Ta4N5, (100) film, slab thickness of about 14 Å
functional: PBEsol
work function φ: 3.1 eV

CaAg2GaS4 [I-42m], O substituting for S, 1 in 16
functional: HSE06
electronic density of states near the Fermi level (within about 0.4 eV): 0.158 states/eV per atom

HfZrGe2As2 [P4mm], neutral point defect Xe_i, cell size N_atoms = 24
functional: PBEsol
electronic density of states near the Fermi level (within about 0.4 eV): 0.320 states/eV per atom

Pt4Pd3Al [C2/m]
functional: HSE06
electronic density of states near the Fermi level (within about 0.4 eV): 0.707 states/eV per atom

Y6RhZn [C2/m]
functional: r2SCAN
unit-cell edge length a: 6.983 Å
b: 6.983 Å
unit cell dimension c: 9.710 Å

Ta2W [C2/m]
functional: PBEsol
electronic density of states near the Fermi level (within about 0.4 eV): 0.915 states/eV per atom

Ti3AuAl2 [Cmmm]
functional: PET-MAD-S 1.6 (machine-learned potential)
volume: 16 A^3/atom

Zr3Ni4Bi2Sb2 [I-42m]
functional: SevenNet-0 (machine-learned potential)
elastic stiffness constant C44: 28.29 GPa
ν_H: 0.349
v_L (polycrystal): 4.313 km/s
transverse acoustic velocity v_T in polycrystalline form: 2.076 km/s
θ_D from the mean sound velocity: 250.9 K

scheelite-type BaWO4 [I4_1/a], neutral point defect F_i, cell size N_atoms = 24
functional: r2SCAN+rVV10
calculated largest energy gap near the Fermi level: 3.097 eV
calculated E_LUMO − E_HOMO: 1.586 eV

HfZr3S6Se2 [P2/m], V substituting for Zr (site 3 of 3), 1 in 6
functional: rVV10
substitution energy E_sub: 2.7 eV

ZrSi2-type HfSi2
functional: HSE06
electronic density of states near the Fermi level (within about 0.4 eV): 0.226 states/eV per atom

GaAl2B2N5 [Imm2]
functional: r2SCAN
electron effective mass m*: 0.42 m_e